Simulation summary

Si(100)-2×1 fully covered by F-Si-Si-F dimers, one impact of a neutral 5 eV F atom, incident along the normal, aimed at a point 0.1 Å from the highest Si atom, on a line that passes 0.59 Å from F 1.5 Å above the top and 0.10 Å from Si at the top, slab at 0 K, depths below the host's highest atom, negative above it
functional: r2SCAN molecular dynamics
remark: the total energy wasn't well conserved; one trajectory, not a mean
increase in potential energy at t = 80.2 fs: -0.79 eV
increase in potential energy at t = 101.6 fs: 0.09 eV
increase in potential energy at t = 169.9 fs: 2.02 eV
increase in potential energy at t = 264 fs: -0.62 eV
increase in potential energy at t = 276.6 fs: 0.23 eV
increase in potential energy at t = 349.1 fs: -0.98 eV

clean α-Al2O3(0001) surface, one impact of a neutral 50 eV Ar atom, incident along the normal, aimed at a point 0.1 Å from the highest Al atom, on a line that passes 0.10 Å from Al at the top and 1.61 Å from O 0.1 Å below the top, slab at 0 K, depths below the host's highest atom, negative above it
functional: r2SCAN molecular dynamics
remark: one trajectory, not a mean
increase in potential energy at t = 0.8 fs: -0.03 eV
increase in potential energy at t = 5 fs: -0.07 eV
increase in potential energy at t = 9.2 fs: -0.05 eV
increase in potential energy at t = 13.4 fs: 1.51 eV
increase in potential energy at t = 18.5 fs: 22.11 eV
increase in potential energy at t = 19.4 fs: 23.79 eV

uncovered (-111) face of HfO2 in the monoclinic phase, one impact of a neutral 50 eV Ne atom, incident along the normal, on a line that passes 0.80 Å from O 1.2 Å below the top and 1.59 Å from Hf 1.2 Å below the top, slab at 0 K, depths below the host's highest atom, negative above it
functional: r2SCAN molecular dynamics
remark: one trajectory, not a mean
increase in potential energy at t = 0.6 fs: -0.02 eV
increase in potential energy at t = 3.6 fs: -0.02 eV
increase in potential energy at t = 6.5 fs: 0.18 eV
increase in potential energy at t = 9.5 fs: 2.06 eV
increase in potential energy at t = 12.7 fs: 12.45 eV
increase in potential energy at t = 14.1 fs: 17.70 eV